Computed values

| crystal | case | functional | remark | result |
|---|---|---|---|---|
| Si at the Σ11 (113)[1-10] symmetric tilt grain boundary of fcc Rh | one solute atom per 0.84 nm² | RPBE | the same calculation in r2SCAN missed its lab check | segregation energy at the most stable site, relative to a substitutional site in bulk Rh (negative = favorable segregation) -0.29 eV |
| pristine ruthenium (0001) substrate | C atom (in C4H11OSi; bonded to 2 H, O and C) of reacted SiMe3(OEt) (split into C4H11OSi (on Ru) and CH3 (on Ru)), coverage 0.99 per nm² | PBEsol ΔSCF on r2SCAN+rVV10 geometries | its lab check passed, but had no case like this; other products may be lower | EB(C 1s) (EF = 0, calibrated to one experimental line) 285.64 eV |